{"compound": "trigonal SnSSe", "space_group": "No. 156", "system": "P3m1 order with 10% unlike pairs", "method": "DFT-LDA", "remark": "doubtful: it includes the strain energy of another functional's geometry", "ΔE relative to the P3m1 ordered structure (40% unlike pairs) [meV atom⁻¹]": -1.532}